DFT results

With LDA, we obtain for Nb₂MnIr₂NiAl₂ (P4̄m2) (remark: doubtful: it includes the strain energy of another functional's geometry) a formation energy per atom of -0.53 eV atom⁻¹.
With GGA-PBEsol, we obtain for NiSi₂P₃ (Imm2) (uniaxial strain ∥ [001]: +3%, transverse dimensions constant) a density of states N(E) averaged over approximately EF ± 0.2 eV of 0.226 states/eV per atom, an energy relative to the unstrained structure of 8.200 meV atom⁻¹ and a σ (uniaxial, tension positive) of 5.197 GPa.